Calculated properties

r²SCAN predicts that orthorhombic Zr2TiN [Immm] has an elongation of the equilibrium shape of 1.05, a flatness of the equilibrium shape of 1.12, a share of the equilibrium shape on its main form of face of 40.6 %, a mean surface energy of the equilibrium shape of 1.96 J/m², a formation energy of a 5 nm particle of -0.767 eV per atom and a sphericity of the equilibrium shape of 0.91.
r²SCAN gives MgSnF6 [R-3] an elongation of the equilibrium shape of 1.08, a flatness of the equilibrium shape of 1, a share of the equilibrium shape on its main form of face of 100 %, a mean surface energy of the equilibrium shape of 0.48 J/m², a formation energy of a 5 nm particle of -3.112 eV per atom and a sphericity of the equilibrium shape of 0.80.